GGA-PBEsol run on HfZr2N3 (P2/m) finished: electronic density of states near the Fermi level (within about 0.4 eV) = 0.321 states/eV per atom
GGA-PBE run on GaTe, sheet, +0.8% biaxial strain in its plane finished: hole conductivity effective mass (directional harmonic mean) = 1.573 m_0, total energy per atom referenced to zero strain = 0.782 meV per atom, avg. in-plane σ2D (tension > 0) = 0.533 N/m